Simulation summary

According to optB86b-vdW on r²SCAN geometries, niobium impurity atoms dissolved in ruthenium monosilicide (space group Pm$\bar{3}$m, cubic) (chemical-potential range limited by precipitation of the pure elements or by vacancies forming spontaneously, without other compounds as competing phases) (remark: the same calculation in r2SCAN missed its lab check; may not be converged with the cell's size; this route is in doubt) has an equilibrium activation energy for diffusion by the Ru vacancy mechanism, relative to its most stable site (Ru-rich limit) of 4.81 eV, an activation energy for Si-vacancy-mediated diffusion at equilibrium under Ru-rich conditions, referenced to the most stable site of 3.50 eV, an activation energy for Ru-vacancy-mediated diffusion at equilibrium under Si-rich conditions, referenced to the most stable site of 3.94 eV and an equilibrium activation energy for diffusion by the Si vacancy mechanism, relative to its most stable site (Si-rich limit) of 5.04 eV.